formula, case, method, remark, result
unsupported (111) nanosheet comprising 5 cationic layers of orthorhombic Pca21-HfO2, "polar axis c, with 1 HCl taken up on each face per 45 Å² cell", r²SCAN+rVV10, not checked against measurements, average bond distance in metal layer 1 counting from the positively polarised surface 2.134 angstrom; average bond distance in metal layer 2 counting from the positively polarised surface 2.123 angstrom; average bond distance in metal layer 3 counting from the positively polarised surface 2.121 angstrom; average bond distance in metal layer 4 counting from the positively polarised surface 2.120 angstrom; average bond distance in metal layer 5 counting from the positively polarised surface 2.130 angstrom
a free-standing (001) film of 6 cation layers cut from polar orthorhombic (Pca21) ZrO2, "polar axis c, at -3% biaxial strain, with 1 × (OH⁻ added on the positive face and H⁺ added on the negative face) per 25 Å² cell", r²SCAN+rVV10, not checked against measurements, average bond distance in metal layer 1 counting from the positively polarised surface 2.082 angstrom; average bond distance in metal layer 2 counting from the positively polarised surface 2.126 angstrom; average bond distance in metal layer 3 counting from the positively polarised surface 2.124 angstrom; average bond distance in metal layer 4 counting from the positively polarised surface 2.124 angstrom; average bond distance in metal layer 5 counting from the positively polarised surface 2.123 angstrom; average bond distance in metal layer 6 counting from the positively polarised surface 2.091 angstrom